First-principles data

[r²SCAN+rVV10+SOC] Pb3ZnSSe3 [Amm2]: electron effective mass m* = 0.16 m_0
[r²SCAN+D3(BJ)] Al2Sn4O11 [P-1]: electron effective mass m* = 0.31 m_0
[r²SCAN] Ga2AlB3N2P4 [Cm]: electron effective mass m* = 0.25 m_0
[LDA] cadmium metastannate [R3c]: electron effective mass m* = 0.15 m_0